Crystal  Space group  Method  Result
Hf3Zr3CoTe2  P-62m  r²SCAN+rVV10  largest principal value of the plasma frequency tensor 5.22 eV; difference between the maximum and minimum plasma frequencies 3.65 eV
trigonal Y₂Tl₂N  P3̄m1  r²SCAN+rVV10  largest principal value of the plasma frequency tensor 4.75 eV; difference between the maximum and minimum plasma frequencies 2.43 eV
hexagonal BaMo₃Te₃  P6₃/m  r²SCAN+rVV10  largest principal value of the plasma frequency tensor 3.97 eV; difference between the maximum and minimum plasma frequencies 3.17 eV
Zr₂SnC MAX phase  P6₃/mmc  r²SCAN+rVV10  largest principal value of the plasma frequency tensor 5.42 eV; difference between the maximum and minimum plasma frequencies 2.07 eV
orthorhombic NbPd₂  Immm  r²SCAN+rVV10  largest principal value of the plasma frequency tensor 7.19 eV; difference between the maximum and minimum plasma frequencies 2.69 eV
rhombohedral Li₅Zn₂Al₅H₄  R3̄m  r²SCAN+rVV10  largest principal value of the plasma frequency tensor 6.95 eV; difference between the maximum and minimum plasma frequencies 6.19 eV
hexagonal LaRh₃Ga₂  P6/mmm  r²SCAN+rVV10  largest principal value of the plasma frequency tensor 8.09 eV; difference between the maximum and minimum plasma frequencies 4.71 eV
Na3Cl  P4/mmm  r²SCAN+rVV10  largest principal value of the plasma frequency tensor 4.75 eV; ratio of the second-smallest to the smallest plasma frequency 3.3
rhombohedral BaSrCu₄Ga₂  R3̄m  r²SCAN+rVV10  largest principal value of the plasma frequency tensor 6.36 eV; difference between the maximum and minimum plasma frequencies 4.20 eV
ZrTe3  P21/m  r²SCAN+rVV10  largest principal value of the plasma frequency tensor 5.23 eV; plasma frequency averaged over directions in the layer plane 4.04 eV
orthorhombic CaAu  Cmcm  r²SCAN+rVV10  largest principal value of the plasma frequency tensor 6.07 eV; difference between the maximum and minimum plasma frequencies 2.02 eV
tetragonal Ta₂ReTe₂  I4/mmm  r²SCAN+rVV10  largest principal value of the plasma frequency tensor 5.14 eV; plasma frequency averaged over directions in the layer plane 5.14 eV
tetragonal Li₅Ir₂  P4/mbm  r²SCAN+rVV10  largest principal value of the plasma frequency tensor 8.37 eV; difference between the maximum and minimum plasma frequencies 6.78 eV
hexagonal BaIr  P6₃/mmc  r²SCAN+rVV10  largest principal value of the plasma frequency tensor 8.26 eV; difference between the maximum and minimum plasma frequencies 6.41 eV
orthorhombic La₃Si₃F₂  Cmcm  r²SCAN+rVV10  largest principal value of the plasma frequency tensor 2.69 eV; ratio of the second-smallest to the smallest plasma frequency 3.9
tetragonal ErCoSi₂  I4₁/amd  r²SCAN+rVV10  largest principal value of the plasma frequency tensor 5.33 eV; difference between the maximum and minimum plasma frequencies 3.20 eV